Computed values

[DD-RSH-CAM] rutile magnesium fluoride, Au substituting for Mg (Au_{Mg}) (remark: a further charge may be stable; the carriers may be the host's own; a charge may not be stable; this method missed its lab check): maximum stable charge state = 2 e